tetragonal cesium tetraiodogallate in I-4; GGA-PBEsol; net spin moment 0.00 Bohr magnetons per atom
Na2MgZnP2 in Ibam; r2SCAN+rVV10; net spin moment 0.00 Bohr magnetons per atom
monoclinic SbPSe3 in Cc; r2SCAN+rVV10; net spin moment 0.00 Bohr magnetons per atom
hexagonal Ca3Sb (calcium antimonide) in P63/m; r²SCAN; net spin moment 0.45 Bohr magnetons per atom
tetragonal K-Ca-Bi compound KCaBi in P4/nmm; r²SCAN; net spin moment 0.00 Bohr magnetons per atom
rhombohedral BaPb3SnS5 (barium lead tin sulfide) in R3m; r2SCAN+rVV10; net spin moment 0.00 Bohr magnetons per atom
rhombohedral CuGaF6 (copper gallium fluoride) in R-3; r²SCAN; net spin moment 0.00 Bohr magnetons per atom
molybdomenite (lead selenite); rev-vdW-DF2; net spin moment 0.00 Bohr magnetons per atom